Simulation summary

- WRu3Al2 (No. 123), -2% biaxial strain in the (100) plane: vdW-DF3-opt1 density of states N(E) averaged over approximately E_F ± 0.2 eV 0.486 states/eV per atom
- MgSc2GeO6 (R3): B3PW91 calculated min. direct gap 6.531 eV
- CaAg4Zn2 (No. 139): HISS average volume per atom 18.9 Å³ per atom
- LuGa3Al2 (No. 164): WC ΔE_f -0.28 eV atom⁻¹
- MnCo2Sn3 (No. 65), +1% biaxial strain in the (100) plane: DFT (PBEsol) density of states N(E) averaged over approximately E_F ± 0.2 eV 0.628 states/eV per atom, spin polarization P close to the Fermi level -21.01 %, largest on-site spin moment 2.587 Bohr magnetons, elastic strain energy 2.434 meV atom⁻¹, average in-plane stress (tensile positive) 2.421 GPa
- ZrWCoSi2 (No. 119): r2SCAN+rVV10 density of states N(E) averaged over approximately E_F ± 0.2 eV 0.575 states/eV per atom, spin polarization P close to the Fermi level -17.51 %, largest on-site spin moment 1.559 Bohr magnetons
- In5N2As3 (No. 44): r2SCAN meta-GGA ΔE_f -0.13 eV atom⁻¹
- Li2AlF5 (P4/mmm): DFT (PBEsol) (remark: doubtful) reciprocal of the direction-averaged inverse hole effective mass 2.699 m_e
- LiNbO3-type MgTiO3, -1.5% uniaxial strain along [0001]: HLE17 calculated min. direct gap 3.492 eV [observed: unstrained MgTiO3 (geikielite, R-3): band gap 3.7 eV]
- BaVN3 (No. 63), at 8 GPa: DFT (PBEsol) (remark: without LO-TO splitting) highest Γ-point phonon frequency 1256 cm^-1
- NiNb2O6 (C2/m): DFT (PBEsol) (remark: doubtful) conduction-band effective mass 4.20 m_e
- Mg2W3O8 (No. 186): DFT (PBEsol) (remark: doubtful: the cells may differ in a second way, such as a distortion that only some of them made, so their differences needn't come from the stated change; without LO-TO splitting) highest Γ-point phonon frequency 839 cm^-1
- Hg2Zn3Se4Te (No. 160), at 4 GPa: BEEF-vdW (remark: without LO-TO splitting) highest Γ-point phonon frequency 234 cm^-1
- Ag2GeS2Te (Imm2): SG4 average volume per atom 24.3 Å³ per atom
- CaPb2Cl6 (No. 12): TASK (remark: doubtful) conduction-band effective mass 0.82 m_e
- MoCr5 (No. 12): PET-OMat-S (machine-learned potential) ΔE_f 0.05 eV atom⁻¹